Within HSE06 ΔSCF on r2SCAN+rVV10 geometries, a C atom (in C6H14N; bonded to H, N and 2 C; one of 2 alike) of the adsorbed product of the step Ge-H* + SiH3(NiPr2) → Ge-NiPr2* + SiH4 on Ge(100)-(2×1), with one H on each dimer atom (coverage 0.78 per nm²) (remark: not checked against measurements; the product may have lower forms) is found to have a core-level C 1s binding-energy shift (relative to C bonded to H, N and 2 C in gaseous SiH3(NiPr2)) of -1.24 eV.
A C atom (in C2H5; bonded to 2 H and C, and to Si of the surface; one of 3 alike) of reacted AlEt3 (split into Al (on N) and 3 × C2H5 (on Si)) on pristine (0001) facet of β-phase Si₃N₄ (coverage = 0.67/nm2) was studied in r2SCAN ΔSCF on r2SCAN+rVV10 geometries (remark: not checked against measurements; the surface is metastable, as it has a lower form; other products may be lower), where its ΔEB(C 1s) with C bonded to 2 H, C and Al in gas-phase AlEt3 as zero equals 0.32 eV, its initial-state C 1s binding-energy shift with respect to C bonded to 2 H, C and Al in the gas-phase AlEt3 molecule equals 1.53 eV and its screening part of the C 1s shift with respect to C bonded to 2 H, C and Al in gaseous triethylaluminium equals -1.21 eV.
Within PBEsol ΔSCF on r2SCAN+rVV10 geometries, a C atom (in C9H15Pt; bonded to 3 H and Pt; 5.7 Å above the adsorbate-free surface's top heavy atom) of the adsorbed product of the step Pt(MeCp)Me3 → C9H15Pt* + H* (Pt(MeCp)Me3 dissociates at a C-H bond of the ring's methyl) on bare Pt(111) (coverage 0.94 per nm²) (remark: not checked against measurements; the program warned about the relaxation's electronic state; the product may have lower forms; a charge-transfer final state, so the main line may lie higher) is found to have a C 1s XPS chemical shift vs. C bonded to 3 H and Pt in gas-phase (MeCp)PtMe3 (adsorbate-free surface work function added) of 0.32 eV.
A C atom (in a molecule with no bond to the surface; bonded to H and 2 C; one of 5 alike) of intact adsorbed SiPh(OMe)3 on amorphous SiO₂ with a surface OH density of 4.1 nm⁻² (coverage = 0.69/nm2) was studied in PBEsol ΔSCF on r2SCAN+rVV10 geometries (remark: not checked against measurements; one small patch, and a learned potential made the glass; the surface is metastable, as it has a lower form), where its core-level C 1s binding-energy shift (relative to C bonded to H and 2 C in gaseous SiPh(OMe)3, a mean over 5 such atoms) equals -0.58 eV.
A C atom (in C5MoO5; bonded to O and Mo, and to Cu of the surface; one of 4 alike) of reacted Mo(CO)6 (split into C5MoO5 (on Cu) and CO (on Cu)) on adsorbate-free Cu(100) (coverage = 0.99/nm2) was studied in r2SCAN ΔSCF on r2SCAN+rVV10 geometries (remark: not checked against measurements; other products may be lower), where its C 1s core-level shift (work function of the adsorbate-free surface added) with respect to C bound to O and Mo in gaseous molybdenum hexacarbonyl equals -2.84 eV, its initial-state part of the C 1s shift (relative to C bonded to O and Mo in gaseous hexacarbonylmolybdenum, after adding the adsorbate-free surface's work function) equals -0.16 eV and its final-state (screening) part of the C 1s shift (relative to C bonded to O and Mo in gaseous hexacarbonylmolybdenum, after adding the adsorbate-free surface's work function) equals -2.68 eV.
A C atom (bonded to 3 Si at 1.77 to 1.78 Å; 2.1 Å from the defect's centre; 5.7 Å into the 4H-SiC from the interface at the C face (000-1) of 4H-SiC) (the higher in binding energy of 2 such) at a Si vacancy (charge -3; spin moment 1 μB; 6.4 Å into the 4H-SiC from the interface at the C face (000-1) of 4H-SiC) in a stack of SiO2 on the polar faces of 4H-SiC was studied in PBEsol ΔSCF on HSE06 geometries (remark: atoms' shifts narrowly missed their lab check; one small model of the interface; the mean of any spin-split line), where its ΔBE(C 1s) vs. the interior average of defect-free 4H-SiC equals -2.82 eV.
An O substitutional on C neighboring antisite Si on the C sublattice in 4H-silicon carbide (P6₃mc) (4H polytype, charge 0, on the C site with 4 Si at 1.89 Å, atom: C with 4 Si at 1.91 to 1.92 Å, 3.1 Å from the defect) was studied in HSE06 ΔSCF on r2SCAN geometries (remark: such values missed their lab check), where its C 1s core-level shift relative to the same site in the perfect crystal equals 0.35 eV and its C 1s core-level shift with respect to the site-averaged pristine bulk value equals 0.33 eV.
Within RPBE ΔSCF on r2SCAN+rVV10 geometries, a C atom (bonded to H and 2 C, and to Si of the surface) of intact adsorbed RuCp2 on pristine (001) facet of C54-type TiSi₂ (coverage = 0.64/nm2) (remark: not checked against measurements; the thin slab distorts; the surface is metastable, as it has a lower form; partly dissociated, with a bond stretched by over 18%; a bond of the surface opens) is found to have a C 1s core-level shift relative to C bonded to H, 2 C and Ru in gas-phase RuCp2 (adsorbate-free surface's work function added) of -2.16 eV.
Within HSE06 ΔSCF on r2SCAN+rVV10 geometries, a C atom (in C4H10Ga; bonded to 3 H and C; 2.3 Å above the adsorbate-free surface's top heavy atom) of the adsorbed product of the step GaEt3 → GaEt2* + Et* on bare monoclinic HfO2(-111) (coverage 0.76 per nm²) (remark: not checked against measurements; the product may have lower forms) is found to have a C 1s core-level shift with respect to C bound to 3 H and one C in gas-phase triethylgallium of -0.31 eV.
A C atom (in C2H5O; bonded to 3 H and C) of the adsorbed product of the step OH* + EtOH → OEt* + H2O on hydroxylated wurtzite ZnO(0001), with 5.6 bridging OH per nm² (coverage 0.92 per nm²) was studied in PBEsol ΔSCF on r2SCAN+rVV10 geometries (remark: not checked against measurements; the slab has an unscreened polarization field; the product may have lower forms), where its core-level C 1s binding-energy shift relative to C bonded to 3 H and C in gaseous EtOH equals -2.00 eV.
Within PBEsol ΔSCF on r2SCAN+rVV10 geometries, a C atom (bonded to 3 H and C) of intact adsorbed HNEtMe on pristine α-Al₂O₃(0001) (coverage = 0.73/nm2) (remark: not checked against measurements) is found to have a core-level C 1s binding-energy shift (relative to C bonded to 3 H and C in gaseous HNEtMe) of -0.29 eV.
A C atom (bonded to H, N and C, and to Ru of the surface; one of 2 alike) of intact adsorbed imidazole on adsorbate-free Ru(0001) (coverage = 0.99/nm2) was studied in RPBE ΔSCF on r2SCAN+rVV10 geometries (remark: not checked against measurements), where its core-level C 1s binding-energy shift (relative to C bonded to H, C and N in gaseous imidazole, a mean over 2 such atoms, after adding the adsorbate-free surface's work function) equals -1.18 eV.